Calculated properties

w-aluminium nitride, pair made of a B atom occupying an Al lattice site and a Mg atom occupying an Al lattice site, charge +1, Cs symmetry | RPBE at r2SCAN's lattice | bond length B-N (the shortest at the defect): 1.479 Å
MgO (Fm-3m), B on Mg's site next to N on O's site, charge -2, C4v symmetry | HSE06 at r2SCAN's lattice | bond length B-N (at the defect): 1.328 Å